compound  symmetry  system  functional  remark  result  expt.
hexagonal zirconium monophosphide  P63/mmc  -  TPSS  doubtful: it includes the strain energy of another functional's geometry  formation energy -1.45 eV/atom  -
Hf2TiVO8  Cm  -  DFT-r2SCAN  doubtful  hole mass (harmonic mean over directions) 4.468 m_e  -
orthorhombic FePdB2  Amm2  +1.2% biaxial strain in the (001) plane  DFT-PBE  -  magnetic moment 0.37 μB/atom  -
TaNbV2O10  Amm2  +3% biaxial strain in the (001) plane  PW91  -  energy relative to the unstrained cell 14.82 meV/atom; mean in-plane stress, positive in tension 4.851 GPa  -
rhombohedral Ag2Li3Cl4Br  R3m  -  MACE-MPA-0 (machine-learned potential)  -  bulk modulus 23 GPa  -
rhombohedral LuInGa2O6  R3  -  DFT-PBEsol  -  density 7.723 g/cm³; mean distance to the nearest neighbour 1.991 Å; lattice constant a 5.247 Å; lattice constant c 14.21 Å; mean distance from the Lu site to its 6 nearest neighbours 2.200 Å  -
Ge2Sc2Te5  P-3m1  -  GW (G0W0 from PBE)  -  computed band gap 1.03 eV  -
niobium metal (Nb)  -  at 2 GPa  DFT-r2SCAN  -  bulk modulus 188 GPa  Nb (bcc, Im-3m) at ambient pressure: bulk modulus = 169 GPa
layered LiNiO2  R-3m  +2.4% biaxial strain in the (0001) plane  DFT-PBEsol  -  density of states within about 0.2 eV of the Fermi level 0.579 states/eV per atom; mean Fermi velocity 1.571 10⁵ m/s; spin polarisation near the Fermi level 99.78 %; largest spin moment on one atom 0.735 μB; energy relative to the unstrained cell 9.264 meV/atom; mean in-plane stress, positive in tension 7.667 GPa  -
cubic BTO  Pm-3m  -  DFT-PBE  -  computed band gap 1.82 eV  band gap = 3.41 eV (thermal gap from high-temperature equilibrium conductivity (above 600 C), conductivity minimum vs PO2)
monoclinic ordered W0.75Mo0.25Se1.75Te0.25  Cm  +2.25% shear strain between [001] and [010]  GFN1-xTB (tight binding)  -  hole mass (harmonic mean over directions) 1.005 m_e; energy relative to the unstrained cell 2.243 meV/atom; shear stress 1.677 GPa  -
cubic ordered Sn0.375Si0.625  P-43m  -  PET-OMat-S (machine-learned potential)  -  Vickers hardness (empirical estimate) 5.728 GPa; longitudinal speed of sound in a polycrystal 5.275 km/s; transverse speed of sound in a polycrystal 3.081 km/s; elastic Debye temperature 344.3 K  -